Computed values

Compound, Space group, Case, Method, Result
4H-silicon carbide, P6_3mc, "phosphorus on the silicon site neighboring titanium on the silicon site, 4H polytype, charge 0, spin 1/2, on the quasi-cubic site of Si and the quasi-cubic site of Si, about C1 symmetry, nucleus: Si with 4 C at 1.84 to 1.91 Å, 3.02 Å from the atom with the most spin", HSE, spin-up minus spin-down electron count in the atom's Voronoi cell 0.008 electrons; s-orbital spin population in the atom's PAW sphere 0.004 electrons; site-projected net spin of p character (PAW sphere) 0.002 electrons; d-projected spin magnetization within the atom's PAW sphere 0.002 electrons
monoclinic HfO2, P21/c, "Al on Hf's site next to W on Hf's site, charge 0, spin 1/2, about C1 symmetry, nucleus: Hf with 7 O at 2.03 to 2.31 Å, 3.49 Å from the atom with the most spin", PBEsol on HSE06 geometries, spin-up minus spin-down electron count in the atom's Voronoi cell 0.006 electrons